Calculated properties

zinc-blende BeTe(110) grown on cubic LuNiSb(110) by r2SCAN+rVV10 -> ideal work of separation 0.858 J/m^2, shortest film–substrate distance 2.25 angstrom, interfacial dipole energy 0.636 eV
rock-salt MgO(100) grown on cubic BaZrO3(100) by r2SCAN+rVV10 -> ideal work of separation 2.09 J/m^2, shortest film–substrate distance 2.18 angstrom, interfacial dipole energy 0.140 eV
tetragonal BaTiO3(110) grown on tetragonal Ba3In2O6(001) by r2SCAN+rVV10 -> ideal work of separation 0.819 J/m^2, shortest film–substrate distance 2.50 angstrom, interfacial dipole energy 0.873 eV
hexagonal Ti5Si3(10-10) grown on rhombohedral GeTe(11-20) by r2SCAN+rVV10 (remark: this method failed a lab check: work of separation) -> ideal work of separation 2.74 J/m^2
monoclinic HfO2(10-1) grown on α-CdP2(010) by r2SCAN+rVV10 -> ideal work of separation 0.594 J/m^2, shortest film–substrate distance 2.20 angstrom, interfacial dipole energy -0.480 eV
P63mc ZnO(11-20) on I-42d CuGaS2(101) by r2SCAN+rVV10 -> ideal work of separation 0.868 J/m^2, shortest film–substrate distance 1.92 angstrom, interfacial dipole energy -0.526 eV
tetragonal BaWO4(001) grown on tetragonal BaCu2O2(001) by r2SCAN+rVV10 -> ideal work of separation 0.922 J/m^2, shortest film–substrate distance 1.90 angstrom, interfacial dipole energy 0.435 eV
P-3m1 MgBr2(0001) on R-3m La2GeI2(0001) by r2SCAN+rVV10 -> ideal work of separation 0.158 J/m^2, shortest film–substrate distance 3.78 angstrom, interfacial dipole energy -0.0215 eV
cubic TiC(100) grown on orthorhombic MoO3(100) by r2SCAN+rVV10 (remark: this method failed a lab check: work of separation) -> ideal work of separation 0.616 J/m^2
Sc(0001) on LaScO3(100) (orthorhombic perovskite structure) by r2SCAN+rVV10 (remark: this method failed a lab check: a work of adhesion's change between two substrates) -> ideal work of separation 2.07 J/m^2, W_adh (upper limit 2 × metal surface energy) 2.07 J/m^2, Young contact angle θ_Y 67.7 deg
tetragonal MgF2(110) grown on cubic Rb2PtCl6(100) by r2SCAN+rVV10 -> ideal work of separation 0.173 J/m^2, shortest film–substrate distance 2.76 angstrom, interfacial dipole energy 0.648 eV
cubic RbBr(110) grown on cubic K2Se(110), fit 2 by r2SCAN+rVV10 -> ideal work of separation 0.340 J/m^2, shortest film–substrate distance 3.32 angstrom, interfacial dipole energy -0.174 eV